Simulation summary

compound, case, method, remark, result
single F atom on free-standing single-layer 1H-MoS2 with a monovacancy in the upper S plane, where it lands from below, r²SCAN+rVV10, -, height above the sheet's mid-plane -2.96 angstrom; QTAIM charge of F -0.62 e; site-projected magnetic moment of F inside its PAW sphere 0.01 μB; shortest guest–sheet F–S distance 1.65 angstrom; largest sheet-atom displacement 0.31 angstrom; net spin moment 1 μB
"Sc adatom on free-standing 1L 1H-WSe2 with a V_W + 3V_Se defect complex of adjacent sites, cut from the upper face", at the transition state for passing through, r²SCAN+rVV10, -, "height above the mid-plane of the sheet -0.74 angstrom; QTAIM charge of Sc 1.58 e; Hirshfeld atomic spin moment, Sc 0.01 μB; net magnetic moment (spin) 1 μB; distance of closest approach between Sc and Se atoms 2.53 angstrom; distance of closest approach between Sc and W atoms 2.93 angstrom"
single Ga atom on suspended single-layer 1H-MoTe2 with one V_Te in the top face, where it lands from below, r²SCAN+rVV10, this method missed its lab check, height above the mid-plane of the sheet -3.74 angstrom
single N atom on free-standing monolayer 1H-MoS2 with O substituting one S in the top layer, at the transition state for passing through, r²SCAN+rVV10, -, height above the sheet's mid-plane -0.86 angstrom; QTAIM charge of N -1.26 e; site-projected magnetic moment of N inside its PAW sphere 0.01 μB; shortest guest–sheet N–S distance 1.66 angstrom; shortest guest–sheet N–Mo distance 2.02 angstrom; largest sheet-atom displacement 0.33 angstrom